DFT results

Task: estimate the r2SCAN+rVV10//rev-vdW-DF2 result for AlH3(N(CH3)3) adsorbed on Al-terminated Al3Ti(110) precovered with 17.9 Ti per nm² (A = 1.4 nm²) (remark: the same calculation in rev-vdW-DF2 missed its lab check on clean surfaces; may include the slab's own magnetism; the program warned about an electronic state; an adsorbed state may be short-lived; it may split as it lands).
Answer: binding energy to the surface (negative if bound) -4.48 eV and change in adsorption energy relative to the clean surface (positive = weaker binding) -2.81 eV

Task: estimate the r²SCAN result for Hf$_{0.5}$Zr$_{0.5}$O$_{2}$ (polar orthorhombic, No. 29) doped with Y and W on 6.25% and 3.12% of the cation sites respectively (zero external stress, one Zr$_{15}$Hf$_{14}$Y$_{2}$WO$_{64}$ SQS supercell, one domain, index 1 for the long axis and 3 for the polar axis, pointing along P relative to fluorite) (remark: not checked against measurements).
Answer: elastic stiffness coefficient c44 (Voigt notation) 88 GPa, elastic stiffness coefficient c55 (Voigt notation) 81 GPa and elastic stiffness coefficient c66 (Voigt notation) 120 GPa

Task: estimate the DD-PBE0 on HSE06 geometries result for the As–Si complex (As$_\text{Si}$–Si$_\text{C}$) in 4H-silicon carbide (4H polytype, charge 0, spin 1/2, on the hexagonal site of C and the quasi-cubic site of Si, about Cs symmetry, nucleus: Si with 3 Si at 2.16 to 2.18 Å and 1 As at 2.21 Å, part of the defect, 2.21 Å from the atom with the most spin) (remark: this charge is never the stable one; rough, as it's sensitive to the k-mesh; the isotropic part lacks core polarization).
Answer: ²⁹Si isotropic hyperfine coupling constant -23.8 MHz and anisotropic ²⁹Si hyperfine constant b (A∥ = a + 2b) -1.23 MHz

Q: What does RPBE on r2SCAN geometries give for Ga migration by the vacancy mechanism in Mo2C [Pbcn] (on Mo's site, paired with a vacancy of Mo, axes a < c < b, rich limits set by the pure elements or spontaneous vacancies, ignoring other compounds) (remark: the same calculation in r2SCAN missed its lab check; diffusion in real samples may be far faster)?
A: The activation energy of diffusion with equilibrium vacancies, Mo-rich is 4.91 eV and the activation energy of diffusion with equilibrium vacancies, C-rich is 4.63 eV.